Simulation summary

Formula, Space group, Functional, Shear modulus G [GPa], Young's modulus of elasticity [GPa], Poisson's ratio, ρ_calc [g/cm3], K [GPa], Universal anisotropy index (5G_V/G_R + K_V/K_R − 6), experiment
Pt3IrO8, P63mc, r²SCAN, 62.4, 164, 0.32, 10.5, 142, 0.30, -
SiSe2, I-42d, r2SCAN+rVV10, 18.3, 44.9, 0.23, 4.03, 26.1, 3.3, SiSe2 (Ibam): density 3.65 g/cm³